Calculated properties

added Ni atom in a-Ta<sub>2</sub>O<sub>5</sub>, charge 0, mean over cells' lowest sites; r2SCAN meta-GGA (remark: a learned potential made the glass); atoms-in-molecules (AIM) charge on Ni 0.42 e; spin moment of the whole cell (N↑ − N↓) 0.0 μ_B